At the r²SCAN level, IrBiP(001) in P21/c, No. 14 (thickness t = 8.8 Å) shows an avg. NN distance rNN of 2.411 Å, an extent of the slab's atomic coordinates along the surface normal of 7.559 Å and a minimum nearest-neighbour distance of 2.225 Å.
According to r²SCAN, Nb3Ir4Zn(110) in P4/mmm, No. 123 (thickness t = 4.0 Å) has an avg. NN distance rNN of 2.552 Å, an extent of the slab's atomic coordinates along the surface normal of 2.510 Å and a minimum nearest-neighbour distance of 2.464 Å.
According to HSE06, the (11-20) surface of Cd2ZnSSe2 in P3m1 (6.2 Å film) has an avg. NN distance rNN of 2.452 Å, an extent of the slab's atomic coordinates along the surface normal of 4.708 Å and a minimum nearest-neighbour distance of 2.263 Å.
At the GGA-PBEsol level, RhCo(001) in C2/m, No. 12 (thickness t = 4.3 Å) shows an avg. NN distance rNN of 2.478 Å, an extent of the slab's atomic coordinates along the surface normal of 2.963 Å and a minimum nearest-neighbour distance of 2.478 Å.